Calculated properties

Th diffusion along the coherent interface of Ir(111) with Ru(0001), matched at 1:1 surface cells, rotated by 0°, Ru strained by 0.5% and 0.5% / DFT-r2SCAN (remark: this method missed its lab check; an idealized interface) / migration barrier of the pair of substitutional Th and a vacancy on Ir sites (along [-101]): 2.64 eV / migration barrier of the pair of substitutional Th and a vacancy on Ir sites (along [1-21]): 2.64 eV